Simulation summary

Hf₄TiZn₅ (#123)
functional: HISS
volume per atom: 17 A^3/atom

TiRhPtAu (#119)
functional: DFT (PBEsol)
volume per atom: 15 A^3/atom

Pt₄Cu₅Al (#2)
functional: MACE-MPA-0 (machine-learned potential)
volume per atom: 14 A^3/atom

ZnHg2Se3 (P1)
functional: r2SCAN+D3(BJ)
volume per atom: 24 A^3/atom

PbCdSn2Te4 (C2/m)
functional: r2SCAN meta-GGA
volume per atom: 32 A^3/atom

Hf2TiN2 (C2/m)
functional: HSE06 hybrid DFT
volume per atom: 13 A^3/atom

Ba2SrLa4O9 (R3)
functional: r2SCAN meta-GGA
volume per atom: 19 A^3/atom

Ti₄Rh₄AsP₃ (#215)
functional: TPSS
volume per atom: 16 A^3/atom